Within HSE06, Ti<sub>4</sub>Cr (I4/m) is found to have a cell volume per atom of 16.1 A^3/atom.

Within HSE06, Ti<sub>3</sub>Pd<sub>5</sub> (P4/mmm) (-0.8% (110) biaxial strain) is found to have a cell volume per atom of 15.1 A^3/atom.